Computed values

optB88-vdW//rev-vdW-DF2 run on CH3CH(CH3)OH* → CH3CH(CH3)O* + H* reaction on toluene-precovered (1.1 toluene/nm²) Mo(110), 1.75 nm² cell (remark: the same calculation in rev-vdW-DF2 missed its lab check on clean surfaces' barriers) finished: ETS − EIS, with the adsorbed reactant as initial state = 0.28 eV
RPBE//rev-vdW-DF2 run on decomposition step of surface-bound cyclic CCCHCHCHCH to cyclic CCCCHCHCH plus adsorbed H on Si/Ti-terminated Ti5Si3(0001) (remark: the program warned about an electronic state) finished: ETS − EIS, with the adsorbed reactant as initial state = 1.68 eV
r2SCAN+rVV10//rev-vdW-DF2 run on reaction Ru(CH2CHCHCH2)(PhEt)* → Ru(CH2CHCHCH)(PhEt)* + H* on Ru(10-11), PhEt: ethylbenzene (remark: the same calculation in rev-vdW-DF2 missed its lab check; an adsorbate's ring lies on the surface, and has nearly left its metal) finished: ETS − EIS, with the adsorbed reactant as initial state = 0.34 eV
rev-vdW-DF2 run on dissociation of adsorbed H2 into 2 H adatoms on Rh(211) at a Cp coverage of 2.2 nm⁻², 1.78 nm² cell (remark: this method missed its lab check on clean surfaces' barriers; the layer rearranges into a higher form than its reference, and a lower one may exist; it may split as it lands) finished: ETS − EIS, with the adsorbed reactant as initial state = 0.19 eV
optB88-vdW//rev-vdW-DF2 run on the reaction AlH2(CH3)* → AlH2* + CH3* on Al-terminated Ni2Al3(10-11) (remark: the same calculation in rev-vdW-DF2 missed its lab check) finished: ETS − EIS, with the adsorbed reactant as initial state = 0.69 eV, Ea,app (from the gas-phase reactant) = -1.60 eV
RPBE//rev-vdW-DF2 run on SiCl2I(ads) → SiClI(ads) + Cl(ads) on NiSi(010) (Ni/Si termination, b < a < c) finished: ETS − EIS, with the adsorbed reactant as initial state = 0.30 eV
RPBE//rev-vdW-DF2 run on Al(CH3)2Cl* → Al(CH3)2* + Cl* on F-precovered, Al-terminated RuAl(100) (13.0 F/nm²), 1.07 nm² cell (remark: the surface itself rearranges; the layer rearranges into a higher form than its reference, and a lower one may exist; an adsorbed state may be short-lived) finished: ETS − EIS, with the adsorbed reactant as initial state = 0.45 eV
optB88-vdW//rev-vdW-DF2 run on reaction Ir(CH2CHCHCH2)(Cp)* → Ir(Cp)* + CH2CHCHCH2* on Ir(111) precovered with 7.4 O per nm², 1.61 nm² cell (remark: the same calculation in rev-vdW-DF2 missed its lab check on clean surfaces' barriers; DFT didn't follow the whole path) finished: ETS − EIS, with the adsorbed reactant as initial state = 0.73 eV, Ea,app (from the gas-phase reactant) = -0.50 eV
r2SCAN+rVV10//rev-vdW-DF2 run on decomposition of adsorbed CoH(PF3)3 to adsorbed CoH(PF3)2 and adsorbed PF3 on Co/Si-terminated CoSi2(110) (remark: the same calculation in rev-vdW-DF2 missed its lab check) finished: ETS − EIS, with the adsorbed reactant as initial state = 1.04 eV
rev-vdW-DF2 run on the reaction PH* → H* + P* on Al-terminated NiAl(100) (remark: this method missed its lab check) finished: ETS − EIS, with the adsorbed reactant as initial state = 0.74 eV
RPBE//rev-vdW-DF2 run on decomposition of adsorbed CNH2 to adsorbed NH2 and adsorbed atomic carbon on Si-terminated Mo5Si3(110) finished: ETS − EIS, with the adsorbed reactant as initial state = 2.02 eV
rev-vdW-DF2 run on reaction Al(N(CH3)2)3Cl* → Al(N(CH3)2)3* + Cl* on Al/Cu-terminated θ-CuAl2(101) (remark: this method missed its lab check; the surface itself rearranges) finished: ETS − EIS, with the adsorbed reactant as initial state = 0.82 eV
optB88-vdW//rev-vdW-DF2 run on surface reaction cyclo[CCHCHCHCHCH](a) → CHCHCHCHCCH(a) on the Cu(111) facet (remark: the same calculation in rev-vdW-DF2 missed its lab check) finished: ETS − EIS, with the adsorbed reactant as initial state = 2.64 eV
r2SCAN+rVV10//rev-vdW-DF2 run on reaction Hf(CH3O)(MeCp)2(NH2)* → Hf(CH3O)(MeCp)2(NH)* + H* on Hf/N-terminated HfN(100) (remark: the same calculation in rev-vdW-DF2 missed its lab check) finished: ETS − EIS, with the adsorbed reactant as initial state = 1.32 eV
optB88-vdW//rev-vdW-DF2 run on dissociation of adsorbed NH into adsorbed H and N on Si-terminated HfSi(210), lattice axes ordered b < c < a (remark: the same calculation in rev-vdW-DF2 missed its lab check) finished: ETS − EIS, with the adsorbed reactant as initial state = 1.67 eV
r2SCAN+rVV10//rev-vdW-DF2 run on splitting of surface-bound SiF3CH3 into surface-bound SiF2CH3 and one fluorine adatom on the molybdenum/silicon-terminated (110) face of tetragonal MoSi2 (remark: the same calculation in rev-vdW-DF2 missed its lab check; DFT didn't follow the whole path) finished: ETS − EIS, with the adsorbed reactant as initial state = 0.70 eV, Ea,app (from the gas-phase reactant) = 0.20 eV
optB88-vdW//rev-vdW-DF2 run on reaction Ni(tmeda)(CH3)Cl* → Ni(tmeda)Cl* + CH3* on Ni(111), tmeda: tetramethylethylenediamine (remark: the same calculation in rev-vdW-DF2 missed its lab check; the barrier may be far too high, as the path may not begin at the reactant's lowest pose; the saddle is mainly another motion than the bond's breaking; further bonds break past the saddle) finished: ETS − EIS, with the adsorbed reactant as initial state = 0.65 eV
r2SCAN+rVV10//rev-vdW-DF2 run on the reaction Co(Me-amd)2* → Co(Me-amd)* + Me-amd* on Co/Si-terminated CoSi(100) precovered with 14.1 Si per nm², 1.56 nm² cell, Me-amd: N,N'-dimethylacetamidinate (remark: the same calculation in rev-vdW-DF2 missed its lab check on clean surfaces' barriers; the surface itself rearranges; the barrier may be far too high, as the path may not begin at the reactant's lowest pose; the energy of spin polarization is rev-vdW-DF2's; the saddle is mainly another motion than the bond's breaking; the slab's lower magnetic state isn't used; may be bound too weakly, as this method favours another spin; DFT didn't follow the whole path) finished: ETS − EIS, with the adsorbed reactant as initial state = 1.23 eV
r2SCAN+rVV10//rev-vdW-DF2 run on reaction Zr(CH3CH(CH2)CH3)F3* → Zr(CH3C(CH2)CH3)F3* + H* on Al-terminated D023-ZrAl3(110) (remark: the same calculation in rev-vdW-DF2 missed its lab check; the barrier may be too low, as DFT didn't follow the whole path) finished: ETS − EIS, with the adsorbed reactant as initial state = 0.41 eV
r2SCAN+rVV10//rev-vdW-DF2 run on SiH3Cl* → SiH3* + Cl* on the Si-terminated tetragonal WSi2(112) surface with 4.0 N(CH3)2/nm² preadsorbed, 1.24 nm² cell (remark: the same calculation in rev-vdW-DF2 missed its lab check on clean surfaces' barriers; the barrier may be too high, as the path starts above the reactants' lowest state) finished: ETS − EIS, with the adsorbed reactant as initial state = 1.39 eV, reverse activation energy relative to the separately adsorbed products = 2.28 eV, Ea,app (from the gas-phase reactant) = 1.06 eV, change in apparent activation energy relative to the clean surface, both measured from the gas phase = 1.09 eV
RPBE//rev-vdW-DF2 run on the reaction Ni(CH2CHCH2)(Cp)* → Ni(cyclo[CCHCHCHCH])(CH2CHCH2)* + H* on Ni-terminated δ-Ni2Si(100) (axes b < a < c) precovered with 22.9 Ni per nm², 1.05 nm² cell (remark: an adsorbate's ring lies on the surface, and has nearly left its metal; an adsorbed state may be short-lived; the program warned about an electronic state) finished: ETS − EIS, with the adsorbed reactant as initial state = 0.75 eV